First-principles data

optPBE-vdW run on Co2Ni [I4/mmm], (110) surface, 8.6 Å film finished: density of states within about 0.2 eV of the Fermi level = 1.304 states/eV per atom, spin polarisation near the Fermi level = -73.74 %, largest spin moment on one atom = 1.824 μB
PBEsol run on LaNi2PSn, (100)-oriented film, about 11 Å thick (on the ordered crystal's own axes), with Y for the outermost La finished: density of states within about 0.2 eV of the Fermi level = 0.704 states/eV per atom
PBEsol run on Al2GaHf3NiPd2, (010)-oriented film, about 12 Å thick ({10-10} on the underlying hexagonal axes), with Au for the outermost Pd finished: density of states within about 0.2 eV of the Fermi level = 0.587 states/eV per atom
PBEsol run on LaRu2Ge2 [I4/mmm], (100) surface, 8.5 Å film finished: density of states within about 0.2 eV of the Fermi level = 0.891 states/eV per atom
WC run on CoCu4, (0001) film, about 10 Å thick ({111} on the underlying cubic axes) finished: density of states within about 0.2 eV of the Fermi level = 0.560 states/eV per atom, spin polarisation near the Fermi level = -38.58 %, largest spin moment on one atom = 1.613 μB
HSE06 run on GaMgSc (10-10) [P-62m, #189], 6.0 Å film finished: density of states within about 0.2 eV of the Fermi level = 0.778 states/eV per atom
r²SCAN run on BiRhSr (010) [P21/m, #11], 9.0 Å film finished: density of states within about 0.2 eV of the Fermi level = 0.640 states/eV per atom
r²SCAN run on Rh2Ta3V3 (10-10) [R32, #155], 4.0 Å film finished: density of states within about 0.2 eV of the Fermi level = 1.004 states/eV per atom
PBEsol run on AuCuGaSc (110) [F-43m, #216], 4.5 Å film finished: density of states within about 0.2 eV of the Fermi level = 0.498 states/eV per atom
HSE06 run on C2SSiTi4 (11-20) [P-6m2, #187], 7.7 Å film finished: density of states within about 0.2 eV of the Fermi level = 0.371 states/eV per atom
HSE06 run on NbRu5Ta2Ti2 (101) [P4/mmm, #123], 12.0 Å film finished: density of states within about 0.2 eV of the Fermi level = 0.451 states/eV per atom
PBEsol run on Mn2SiY (11-20) [R3m, #160], 9.6 Å film (remark: doubtful) finished: density of states within about 0.2 eV of the Fermi level = 0.844 states/eV per atom, spin polarisation near the Fermi level = 12.46 %, largest spin moment on one atom = 2.144 μB
vdW-DF3-opt2 run on Al2Cu2Ni [Cm, #8] finished: density of states within about 0.2 eV of the Fermi level = 0.275 states/eV per atom
HSE06 run on As3TaW (100) [C2/m, #12], 11.0 Å film finished: density of states within about 0.2 eV of the Fermi level = 0.404 states/eV per atom
HSEsol run on Ni2SnZr (10-10) [P63/mmc, #194], 3.7 Å film finished: density of states within about 0.2 eV of the Fermi level = 0.413 states/eV per atom
mBEEF run on ScRhPtSn [I-4m2], (100) surface, 6.3 Å film finished: density of states within about 0.2 eV of the Fermi level = 0.614 states/eV per atom
HSE06 run on Ag2Ba2Ca3 (110) [C2/m, #12], 8.4 Å film finished: density of states within about 0.2 eV of the Fermi level = 0.826 states/eV per atom
HISS run on Pt5Ta4Zn (101) [P4/mmm, #123], 11.1 Å film finished: density of states within about 0.2 eV of the Fermi level = 0.427 states/eV per atom
r²SCAN run on MgV5Ru6 [Immm], (001) surface, 6.3 Å film finished: density of states within about 0.2 eV of the Fermi level = 1.042 states/eV per atom
LDA run on Al3Pd2PtZr3 [P-62m, #189] finished: density of states within about 0.2 eV of the Fermi level = 0.728 states/eV per atom
LDA run on CuSc3 (010) [Immm, #71], 9.5 Å film finished: density of states within about 0.2 eV of the Fermi level = 1.896 states/eV per atom
PBEsol run on BaCoMnP2, (100)-oriented film, about 8 Å thick, with Cu for the outermost Mn finished: density of states within about 0.2 eV of the Fermi level = 0.640 states/eV per atom, spin polarisation near the Fermi level = -21.72 %, largest spin moment on one atom = 0.773 μB
LDA run on Pd5Se [C2/m, #12] finished: density of states within about 0.2 eV of the Fermi level = 0.784 states/eV per atom
r²SCAN+D3(BJ)-ATM run on As2Pd7Zr [I4/mmm, #139] finished: density of states within about 0.2 eV of the Fermi level = 0.408 states/eV per atom
HSE06 run on Ca2W2N5 [C2/m] finished: density of states within about 0.2 eV of the Fermi level = 0.117 states/eV per atom
N12 run on Si3U (311) [Pm-3m, #221], 12.0 Å film finished: density of states within about 0.2 eV of the Fermi level = 1.266 states/eV per atom
r²SCAN+rVV10 run on GeNi5 (100) [C2/m, #12], 14.7 Å film finished: density of states within about 0.2 eV of the Fermi level = 0.916 states/eV per atom, spin polarisation near the Fermi level = -51.25 %, largest spin moment on one atom = 0.618 μB
PBEsol run on CaIrSn (10-10) [P-62m, #189], 18.6 Å film finished: density of states within about 0.2 eV of the Fermi level = 0.471 states/eV per atom
r²SCAN run on GeP [R-3m, #166] finished: density of states within about 0.2 eV of the Fermi level = 0.032 states/eV per atom
LDA run on AuBaMg2 (001) [Cmcm, #63], 16.8 Å film finished: density of states within about 0.2 eV of the Fermi level = 0.604 states/eV per atom
HSE06 run on Mn4P2U (001) [P42/mnm, #136], 8.9 Å film (remark: doubtful) finished: density of states within about 0.2 eV of the Fermi level = 0.490 states/eV per atom
r²SCAN run on IrV9 [C2/m, #12] finished: density of states within about 0.2 eV of the Fermi level = 1.137 states/eV per atom